DFT results

Task: estimate the DFT-HSE06 result for a pair made of a substitutional vanadium impurity at the Si site and the H interstitial in 4H-SiC (4H polytype, charge -2, spin 1, on the quasi-cubic site of Si, about Cs symmetry, nucleus: Si with 4 C at 1.83 to 1.90 Å, 3.16 Å from the atom with the most spin, mean of 3 alike) (remark: the isotropic part lacks core polarization).
Answer: isotropic HFCC of ²⁹Si -14.5 MHz and ²⁹Si anisotropic HFCC A_aniso (A∥ = A_iso + 2A_aniso) -0.66 MHz